Simulation summary

Q: What does r2SCAN+rVV10 give for La4Bi2AsSe (P2/m)?
A: The density of electronic states at ε$_{F}$ is 0.31 per eV per atom.